DFT results

the dissociation of adsorbed CH₃OH into CH₃O* and H* on Rh(111) bearing 1.3 hexafluoroacetylacetonate per nm² (1.57 nm² cell, hfac: hexafluoroacetylacetonate) was studied in RPBE//rev-vdW-DF2 (remark: not checked against measurements), where its reaction energy (each species adsorbed separately) equals 0.26 eV.
Within r2SCAN+rVV10, the reaction O-H* + AlEt3 → O-AlEt2* + C2H6 (first ligand exchange) on hydroxylated m-ZrO₂(1̄11) with 4.5 bridging OH per nm² (1.33 nm² cell) (remark: not checked against measurements) is found to have a reaction energy (from the separated reactants to the separated products) of -3.43 eV, a reaction energy (from the separated reactants to the adsorbed products, before desorption) of -3.67 eV and a desorption energy of the gaseous product of 0.23 eV.
The ligand transfer F* + SiHCl3 → Cl* + SiHFCl2, which hands Cl to a top La atom (originally bonded to 9 F) on (0001) surface of LaF₃ (1.33 nm² cell) was studied in HSE06-D3(BJ)//r2SCAN+rVV10 (remark: not checked against measurements; other bonds change too), where its reaction energy (from the most strongly bound state found to the separated products) equals 0.78 eV.
Within HSE06-D3(BJ)//r2SCAN+rVV10, the etch step (*O)SiF3 + HCl(g) → *OH + SiClF3(g) (HCl breaking the last Si-O back bond; once the site has reacted with 2 HF; the site also has a dative bond to *NH2) on NH₂/OH/NH-terminated a-Si₂N₂O (1.7, 3.4 and 3.4 groups/nm², respectively) (at the Si that starts bonded to F at 1.64, F at 1.64, F at 1.67, N at 1.75 and O at 1.77 Å, whose 1.77 Å bond breaks, 1.18 nm² cell) (remark: not checked against measurements; its edge-sharing tetrahedra may be unusually reactive; one patch of a glass that a learned potential made; one site of one small amorphous model; the by-product is still bonded; the reference surface relaxed to a lower form; the surface is metastable, as it has a lower form) is found to have a reaction energy (from the separated reactants to the adsorbed products, before desorption) of 0.40 eV.
Within r2SCAN+rVV10, the etch step *Ti + *OH + HF(g) → *Ti-F + H2O(g) (HF turning OH into H2O; once the site has reacted with 1 HF) on adsorbate-free rutile-type TiO₂(110) (1.15 nm² cell) (remark: not checked against measurements; sensitive to the slab's thickness) is found to have a reaction energy (from the separated reactants to the separated products) of 0.56 eV, a reaction energy (from the separated reactants to the separated products, at the best site found) of -0.33 eV and a reaction energy (from the separated reactants to the adsorbed products, before desorption) of -1.19 eV.
Within RPBE//rev-vdW-DF2, the reaction Ir(hfac)(CO)2* + H* → Ir(CO)2* + Hhfac* on Ir(211) (Hhfac: hexafluoroacetylacetone (enol), hfac: hexafluoroacetylacetonate) (remark: this method puts whole depositions too far uphill) is found to have a reaction energy (each species adsorbed separately) of -0.63 eV.
the reaction CHCHCCHCHCHC* → CHCCHCHCHC* + CH* on Ni/Si-terminated NiSi(010) (axes b < a < c) was studied in rev-vdW-DF2 (remark: not checked against measurements; the surface itself rearranges), where its reaction energy (each species adsorbed separately) equals 0.41 eV.
The reaction ZnEt* → Zn* + Et* (further dissociation; following ZnEt2 → ZnEt* + Et*; the grafted Zn is bonded to one N of the surface) on pristine TiN(100) surface (1.16 nm² cell) was studied in RPBE//r2SCAN+rVV10 (remark: not checked against measurements; its electronic state is in doubt; the initial surface has a lower form), where its reaction energy equals -0.01 eV.
Within rev-vdW-DF2, the decomposition of surface-bound CH₂C(C)CH₂ to surface-bound CH₂CC and CH₂ on aluminum-terminated NiAl(100) (remark: not checked against measurements) is found to have a reaction energy (each species adsorbed separately) of 0.16 eV.
Within optB88-vdW//rev-vdW-DF2, the elementary step CH₃CH₂OH* → CH₂CH₂OH* + H* on N(CH₃)₂-covered Mo(110) with 4.5 preadsorbed N(CH₃)₂ per nm² (1.12 nm² cell) (remark: not checked against measurements; the layer rearranges into a higher form than its reference, and a lower one may exist) is found to have a reaction energy (each species adsorbed separately) of -0.01 eV.
the elementary step *HfNBr₃ → *HfBr₃ + *N on the Hf/N-terminated (100) facet of HfN was studied in optB88-vdW//rev-vdW-DF2 (remark: this method puts whole depositions too far uphill), where its reaction energy (each species adsorbed separately) equals 2.83 eV.
The reaction Si-C + HCl → Si-Cl + H-C of one molecule with one Si-C bond in a-SiC:H with 42 at.% H (modeled as Si₄₀C₄₄H₆₀) (at one 1.92 Å bond picked as typical, with the attacked Si bonded to 4 C, and the leaving C to 2 H and 2 Si at angles of 103°, 109° and 120° to the bond) was studied in r2SCAN on r2SCAN+rVV10 geometries (remark: the same calculation in r2SCAN+rVV10 missed its lab check on reaction energies; the glass is a bond-switching model), where its reaction energy (from the free gas and the empty glass, negative if favourable) equals 1.99 eV.